Calculated properties

Compound, Space group, Case, Theory, Remark, Result, experiment
Tl2SnAs2O6, P-3m1, -, r²SCAN+rVV10, -, magnetic moment 0.00 μB/atom, -
Tl6WO12 (thallium tungsten oxide), R-3, -, r2SCAN meta-GGA, -, magnetic moment 0.00 μB/atom, -
Mg4ON2, R3m, -, r²SCAN+rVV10, -, density 2.73 g/cm³; energy above competing phases 97 meV/atom; cohesive energy 4.27 eV/atom, -
tungsten mononitride, P6_3/mmc, (10-10) surface plane, r2SCAN meta-GGA, -, work function 4.90 eV, WN (phase not stated): work function = 5 eV (capacitor top electrode material)
SbO(PO4), C2/c, -, a fit to the RPA's screening (on r²SCAN's bands), -, inverse range of the screening 1.41 Å⁻¹, -
SmMoN3, R3c, -, HSE06 hybrid DFT, 4f levels left out, computed band gap 2.10 eV, -
BiFeO4, Pnc2, -, r²SCAN+U, -, bulk modulus 164 GPa, -
TiRu4AlSi2, P4/mmm, -, r2SCAN meta-GGA, -, formation energy -0.86 eV/atom, -
KSr3Ir6O19 (potassium strontium iridium oxide), R3, -, r2SCAN meta-GGA, -, magnetic moment 0.00 μB/atom, -
Ni5Pt3, Cmmm, -, r2SCAN meta-GGA, -, computed band gap 0.00 eV, -
BeAl2SiAs4, Pc, -, r2SCAN meta-GGA, -, volume 20.9 Å³/atom, -
intermetallic Hf5CuSn3, P6_3/mcm, (10-10) surface plane, r2SCAN meta-GGA, -, surface energy 1.47 J/m2, -
Li3NbSe4 (lithium niobium selenide), Pmn2_1, -, r²SCAN+rVV10, -, formation energy -1.14 eV/atom, -
Y4Ta12O35S, Cm, -, r²SCANh, -, computed band gap 2.95 eV, -
OsSeS, Pca2_1, (100) surface plane, r2SCAN meta-GGA, -, surface energy 1.33 J/m2, -
Bi4Te5S, Cm, -, r²SCAN+rVV10, -, shear modulus 18 GPa; Young's modulus 45 GPa, -